DFT results

We ran SCAN on orthorhombic Pt2Mn5Re (Amm2) (remark: doubtful) and found that its mean density of states in a window of roughly ±0.2 eV centred on E_F is 0.453 states/eV per atom.